Formula & Space group & System & Method & Remark & Result \\
\hline
Si(110) slab with H atoms on the remaining surface sites & - & band of the Si-H stretch of SiH bonded to three Si (4 modes per cell) beside the reacting site before the step SiCl4(g) → SiCl3* + Cl* (at two bonded surface atoms (bare Si and bare Si)), simulation cell of 1.3 nm² & rev-vdW-DF2 & not checked against measurements & surface-normal component of the infrared intensity per cell 35 km/mol \\
monoclinic Ga2O3 & - & S–vacancy complex (S_O–v_Ga), on the 4-fold O-coordinated Ga site (mean Ga–O 1.84 Å) and the 4-fold Ga-coordinated O site (mean O–Ga 2.01 Å), magnetic moment 1 μB in the +2 charge state and 0 μB in the +1 state, metastable configuration for charges +2 and +1 & HISS & it has rearranged away from the named sites; one charge is never the lowest (negative U); the same atoms are lower as another defect; such barriers missed their lab check, and real ones can be far lower & electron capture barrier Eb (classical, CCD, initial charge state q = +2) 0.44 eV; Marcus activation energy for electron capture by the defect in charge state +2 0.50 eV \\
initially clean Co(0001) after adsorption of 4.8 H atoms per nm² & - & removal of one surface atom as Co(g), cell area 0.63 nm² & r²SCAN+rVV10 & not checked against measurements; an upper bound & E_removal (easiest site found, any ligands from the surface) 6.36 eV \\
α-quartz SiO2(0001) bearing 9.7 nm⁻² geminal silanols, OH-to-Cl exchanged at 9.7 nm⁻² & - & one impact of a neutral 25 eV Ar atom, normal incidence, b(Cl) = 1.93 Å and b(O) = 0.54 Å, with Cl 0.7 Å above and O 1.4 Å below the top, Ts = 0 K & PBEsol on r²SCAN geometries & not checked against measurements; a longer run might end differently; one trajectory, not a mean; too near zero to tell its sign & lasting energy change of the relaxed slab holding the Ar and whatever left it, at rest, relative to the untouched slab and the free projectile 0.00 eV \\
zinc blende CdTe & - & substitutional Y on the Cd site (Y_Cd), charge +1, atom: Cd with 4 Te at 2.82 to 2.89 Å, 4.7 Å from the defect & r²SCAN ΔSCF & such values missed their lab check, which had only other elements & Cd 3d BE shift vs. pristine crystal 0.30 eV; initial-state Cd 3d binding-energy shift with respect to the pristine crystal 0.30 eV; final-state term of the Cd 3d CLS (referenced to the defect-free bulk) 0.00 eV \\
TaN & P-6m2 & interstitial Br (Br_i), host N forced off its site and replaced there by Br, exposed to 1 bar HBr + 1 bar H2, compound formation suppressed & RPBE on rescaled r²SCAN geometries & not checked against measurements; the small cell strains the interstitial, raising its energy & log₁₀ ceq (dissolved Br atoms per host atom, T = 100 °C) -168.6; log₁₀ ceq (dissolved Br atoms per host atom, T = 400 °C) -95.9; log₁₀ ceq (dissolved Br atoms per host atom, T = 800 °C) -62.1 \\
a regular Si-O bond near the interface of HfO2 on Si(001) & - & 0.1 Å into the Si from interface 2, the lower (001) face of Si against HfO2, total charge 0, reaction: Si-O + H2 → Si-H + H-O & r²SCAN + transition-state theory with a kT/h prefactor & one path at one site in one model; not checked against measurements & log10 of the ZPE-corrected forward rate constant in s⁻¹ at 125 °C -16.7; log10 of the ZPE-corrected forward rate constant in s⁻¹ at 400 °C -4.4 \\
an O vacancy near the interface of HfO2 on GaN(0001) & - & 0.8 Å into the amorphous HfO2 from interface 1, the Ga face, (0001), of GaN against HfO2, at a site bonded to 1 Ga + 2 Hf & HSE & one site in one model; a metastable level; includes a wider rearrangement of the stack; not converged with the cell's size; this method missed its lab check & +1/0 CTL relative to the GaN VBM 2.01 eV; (+1/0) charge transition level below the CBM of GaN 1.20 eV; E(+1/0) − EV, with EV of amorphous HfO2 3.02 eV; EC − Et (+1/0, a-HfO2) 2.53 eV \\
bare TiN(100) & - & C atom (bonded to 3 H and N; one of 2 alike) of intact adsorbed SiH3(NMe2), coverage 0.86 per nm² & PBEsol ΔSCF on r²SCAN+rVV10 geometries & not checked against measurements; the hole is probably overscreened in this small cell & core-level C 1s binding-energy shift (relative to C bonded to 3 H and N in gaseous SiH3(NMe2), after adding the adsorbate-free surface's work function) -2.10 eV \\
one-third dissociated H2S monolayer on zinc-blende ZnS(110) (one molecule per surface Zn, fragments SH and H) & - & band of the S-H stretch of weakly hydrogen-bonded SH2 bonded to Zn (the lower in wavenumber of 2 such; one mode per cell) at the reacting site before the step S-H* + MoO2Cl2 → S-MoO2Cl* + HCl, simulation cell of 1.2 nm² & r²SCAN+rVV10 & not checked against measurements & surface-normal component of the infrared intensity per cell 1.4 km/mol \\
gaseous ScCl2(OtBu)⁺ & - & doublet, cation of: (tert-butoxo)dichloroscandium & ωB97X-D3(BJ) & - & Hirshfeld charge q(Sc) 0.83 e; Hirshfeld charge on each Cl atom -0.16 e; Hirshfeld partial charge of the tert-butoxo ligand 0.49 e; integrated spin density on the Sc atom (Hirshfeld partitioning) 0.01; Hirshfeld spin population on each Cl atom 0.01; Hirshfeld-integrated spin density ρs on the tert-butoxide group 0.96 \\
C-type Y2O3 & - & Hf–H complex (Hf_Y–H_i), charge -1, C1 symmetry, local vibrational mode: the 3rd highest of 3 & r²SCAN & - & harmonic vibrational frequency 939 cm⁻¹; harmonic frequency with the defect's H replaced by D 694 cm⁻¹ \\
4H-SiC & - & interstitial Ni (Ni_i), 4H, q = +1, 1 unpaired spin(s) & GGA-PBEsol & rough, as its electronic state depends on the k-points; sensitive to a small gap between the defect's levels & Ni–C stretching force constant for the nearest C atom 12.1 eV/Å²; k_stretch(Ni–C) for the 2nd closest C atom to Ni 9.2 eV/Å²; k_stretch(Ni–C) for the 3rd nearest C 8.0 eV/Å²; k_stretch(Ni–C) for the 4th nearest C 6.8 eV/Å²; Ni–Si stretching force constant for the nearest Si atom 6.4 eV/Å²; k_stretch(Ni–Si) for the 2nd closest Si atom to Ni 6.1 eV/Å² \\
amorphous In-Ga-Zn oxide (In:Ga:Zn = 1:4:1) & - & O atom (of a hydroxyl; neighbours Ga at 1.83 Å (which has 4 O), Zn at 2.01 Å (5 O); H at 1.008 Å; 1.01 Å from the defect) at interstitial H (charge +1; as a hydroxyl; nearest metals Ga at 2.3 Å, Ga at 2.4 Å, Zn at 2.5 Å, Zn at 2.6 Å and Ga at 3.1 Å) & LAK on r²SCAN geometries & such values missed their lab check; a learned potential made the glass & nuclear quadrupole coupling constant C_Q of ¹⁷O 5.23 MHz; quadrupole asymmetry parameter η 0.60 \\
amorphous In-Ga-Zn oxide (In:Ga:Zn = 1:3:2) & - & O atom (neighbours Ga at 1.83 Å (which has 4 O), Ga at 1.89 Å (4 O), Zn at 2.18 Å (5 O), In at 2.50 Å (6 O); 3.86 Å from the defect) at an O vacancy (charge +2; the missing O was bonded to 3 Ga; nearest metals Ga at 1.9 Å, Ga at 2.1 Å, Ga at 2.4 Å, Ga at 3.3 Å and Ga at 3.3 Å) & r²SCAN ΔSCF & not checked against measurements; a learned potential made the glass; includes a lasting rearrangement of the glass; without the cell's charged background, about 0.2 eV higher per unit of positive charge & core-electron binding energy shift ΔCEBE of O 1s from the O mean in the defect-free film 0.76 eV \\
CrSi2 & P6222 & C40 structure, in tension along [2-1-10], other stresses relaxed & RPBE & the same calculation in r2SCAN missed its lab check & ideal tensile strength (ITS, first local maximum in true stress) 28.8 GPa \\
N2H4* → NH2NH* + H* on Ru(0001) already carrying 5.9 × 10¹⁴ C2H5/cm² & - & A = 1.02 nm² & RPBE//rev-vdW-DF2 & the reactant is unbound in this method, so this means little & transition-state energy relative to the adsorbed reactant 0.66 eV \\
Ir(CH2CH)(C2H4)(acac)(a) → Ir(CH2CH)(C2H4)(a) + acac(a) on iridium(100) & - & acac: acetylacetonate & rev-vdW-DF2 & the saddle has no imaginary mode on a rigid slab; the barrier may be too low, as DFT didn't follow the whole path & d(Ir–O) at the transition state for the bond being cleaved 2.43 angstrom; transition-state net Bader charge of the adsorbate -0.52 e; ZPE difference between transition state and initial state 0.04 eV \\
hydroxylated monoclinic HfO2(-111) with terminal and bridging OH densities of 2.3 and 2.3 nm⁻² respectively & - & band of the bend of OH bonded to two Hf (the lower in wavenumber of 2 such; 2 modes per cell) at the reacting site before the step O-H* + SiH3(NSi2H6) → O-SiH3* + disilazane, simulation cell of 1.3 nm² & r²SCAN+rVV10 & such values missed their lab check in r2SCAN+rVV10 & minimum harmonic wavenumber among the band's modes 923 cm⁻¹; ν̃_harm of the band's highest-wavenumber component 943 cm⁻¹ \\
bare (110)-oriented RuAl surface & - & ordered monolayer of the thiol C6H5F9S (R-SH → RS* + ½ H2, R = 1H,1H,2H,2H-perfluorohexyl) & r²SCAN+rVV10 on rev-vdW-DF2 geometries & not checked against measurements; r2SCAN+rVV10's magnetism here may be an artefact; a small difference, which magnifies errors & reaction energy per additional molecule as coverage goes from 2.28 to 2.66 nm⁻² (negative if favourable) -3.3 eV; reaction energy per additional molecule as coverage goes from 2.66 to 3.19 nm⁻² (negative if favourable) -3.1 eV \\
wurtzite AlN & P63mc & Ge–Si complex (Ge_Al–Si_Al), charge +1, spin 1/2, about Cs symmetry, nucleus: Ge with 4 N at 1.93 to 2.24 Å, part of the defect and with the most spin & HSE & this charge is never the stable one; the isotropic part lacks core polarization & a_iso(⁷³Ge) -719 MHz; b(⁷³Ge) (hyperfine tensor with A∥ = a + 2b) -9.03 MHz \\
carbon diffusion toward the stepped Rh(211) surface from below & - & C_sub → C_ads at 1.4 atoms nm⁻², minimum-energy sites, subsurface site taken within the first 2.15 Å & rev-vdW-DF2 + harmonic transition-state theory & this method missed its lab check & rate constant at 200 °C expressed as log₁₀(k/s⁻¹) 3.9; rate constant at 300 °C expressed as log₁₀(k/s⁻¹) 5.5; rate constant at 400 °C expressed as log₁₀(k/s⁻¹) 6.6 \\
inward diffusion of F at the Al-terminated Al3Ti(110) surface & - & the most weakly bound atom of an adsorbed layer of 5.7 F atoms/nm² (4 per cell), with the others left on the surface, from its most stable site on the surface to that up to 2.15 Å deep & r²SCAN+rVV10 + harmonic transition-state theory on rescaled rev-vdW-DF2 geometries and vibrations & not checked against measurements; a lower route may have been missed & rate constant at 200 °C expressed as log₁₀(k/s⁻¹) -19.5; rate constant at 300 °C expressed as log₁₀(k/s⁻¹) -13.9; rate constant at 400 °C expressed as log₁₀(k/s⁻¹) -9.9 \\
homogeneous gas reaction Ga(C2H5)3 + O → Ga(CH3CH)(C2H5)2 + OH (abstraction by O) & - & - & ωB97X-D3(BJ) & - & first reactant's reacting C–H bond length 1.11 angstrom; C-H Mayer BO (reacting bond, reactant 1) 0.92; Hirshfeld stockholder charge of the first reactant's gallium atom 0.50 e; C Hirshfeld charge (reaction site, first reactant) -0.23 e \\
monoclinic ZrO2 & P21/c & substitutional Rh on the Zr site (Rh_Zr), charge -2, spin 1/2, about C1 symmetry, nucleus: Zr with 7 O at 1.98 to 2.27 Å, 3.26 Å from the atom with the most spin & r²SCAN on HSE06 geometries & hardly checked against measurements for such a metal; this charge is never the stable one; the isotropic part lacks core polarization; in a test radical the isotropic part was over 25% off the all-electron value & ⁹¹Zr anisotropic hyperfine coupling constant b (A∥ = a + 2b) 0.35 MHz \\
CoH(PF3)4 adsorbed on Si-terminated CoSi2(111) precovered with 4.0 CH3 per nm² & - & 1.49 nm² cell & rev-vdW-DF2 & - & longest intra-adsorbate Co-P bond length 2.08 angstrom; longest intra-adsorbate F-P bond length 1.58 angstrom; d_Co–H of the adsorbed species 1.51 angstrom \\
Si3Ge in the P-4m2 structure with 1.04% substitution of Si by As (3.8×10²⁰ cm⁻³) & - & ordered alloy, charge-neutral dopants repeated periodically, Si_2Ge_2-coordinated site, cell at the pristine-host r2SCAN lattice, site symmetry mm2 (C2v), spin-orbit omitted & LAK on r²SCAN geometries & the same calculation in HSE06 missed its lab check; another form is close in energy, and other methods may prefer it & electron optical mass (pristine host, rigid-band model, same carrier concentration) 0.440 mₑ; unscreened plasma energy of the undoped host in the rigid-band approximation at the same electron concentration 1.09 eV \\
Si3H8* → SiH3SiHSiH3* + H* on the Si-terminated TaSi2(10-12) surface with 7.9 CH3/nm² preadsorbed & - & A = 1.53 nm² & r²SCAN+rVV10//rev-vdW-DF2 & the same calculation in rev-vdW-DF2 missed its lab check on clean surfaces' barriers; the layer has a lower arrangement that the search missed; the saddle has no imaginary mode on a rigid slab; the surface itself rearranges; counts from the reactant's rearranged layer; the top may be too high, as its layer is in a higher form than the reactant's; any barrier to entering the layer is left out; the saddle is mainly another motion than the bond's breaking; further bonds break past the saddle & energy of the activated complex relative to the reactant in the gas phase 1.21 eV \\
amorphous In-Ga oxide (In:Ga = 2:1) & - & In atom (bonded to 5 O; 2.77 Å from the defect) at interstitial H (charge +1; as a hydroxyl; nearest metals Ga at 2.2 Å, Ga at 2.5 Å, In at 2.7 Å, In at 2.8 Å and Ga at 2.8 Å) & HSE06 on r²SCAN geometries & such values missed their lab check, which had only other elements; a learned potential made the glass; the sign means little, as η is near 1 & C_Q (e²qQ/h) of ¹¹⁵In -212 MHz \\
amorphous In-Ga oxide (In:Ga = 1:5) & - & O atom (bonded to 1 In and 2 Ga; to 1 In and 1 Ga without the defect; 2.56 Å from the defect) at an O vacancy (charge 0; the missing O was bonded to 4 Ga; nearest metals Ga at 1.5 Å, Ga at 2.0 Å, Ga at 2.3 Å, Ga at 2.4 Å and Ga at 3.3 Å) & HSE06 on r²SCAN geometries & such values missed their lab check; a learned potential made the glass & nuclear quadrupole coupling constant C_Q of ¹⁷O 6.06 MHz \\
H-saturated Ge(111) (one H bonded to each top Ge atom) after 0.8 HF per nm² have been adsorbed & - & cell area 1.25 nm² & r²SCAN+rVV10 & a rebuilt layer, which a real surface needn't reach & mean net atomic charge (Bader) before modification, surface Ge that gains 1 added F neighbours 0.00 e; Q_Bader (mean, after modification) of surface Ge bonded to 1 added F 0.67 e; ⟨d(Ge–Ge)⟩ of the intact back bonds before modification for surface Ge bonded to 1 of the added F atoms 2.438 angstrom; mean bond distance from surface Ge carrying 1 added F to its back-bonded Ge neighbors, intact bonds, after modification 2.468 angstrom \\
amorphous In-Ga-Zn oxide (In:Ga:Zn = 4:1:1) & - & Ga atom (bonded to 4 O; 3.84 Å from the defect) at interstitial H (charge -1; as H on metal; nearest metals Zn at 1.8 Å, In at 1.8 Å, Zn at 3.2 Å, Ga at 3.4 Å and Ga at 3.7 Å) & HSE06 on r²SCAN geometries & such values missed their lab check; a learned potential made the glass; usually not the lowest form at this charge; includes a lasting rearrangement of the glass & ⁷¹Ga quadrupolar coupling constant C_Q 16.3 MHz \\